Calculations on Ge2SnCl4F4 (#12) with DFT-HSE06 (remark: doubtful: it includes the strain energy of another functional's geometry) yield an energy of mixing from Ge2SnF8 and Ge2SnCl8 in the C2/m structure of 8.185 meV/atom.
With MACE-MPA-0 (machine-learned potential), we obtain for Ge2SnCl7F (Cm) (remark: doubtful: it includes the strain energy of another functional's geometry) an energy of mixing from Ge2SnF8 and Ge2SnCl8 in the C2/m structure of -7.204 meV/atom.